When Br2GaI [P63/mmc] (-1% biaxial strain in the (11-20) plane) is calculated with PBEsol, the calculated Eg is 0.81 eV.
When Ag3Mg2Sc2Zn [P-4m2] is calculated with SG4, the enthalpy of formation is -0.28 eV/atom.
When As6In7P [R3m] (-1% uniaxial strain along [11-20]) is calculated with PBEsol, the mean atomic volume is 27.7 A^3/atom.
We ran PET-OMAD-S (machine-learned potential) on Au2Hg2MgY [P-3m1] (on the lattice of MgYAu2Zn2) (remark: without LO-TO splitting) and found that its highest-frequency Γ mode without LO–TO splitting is 254 cm⁻¹.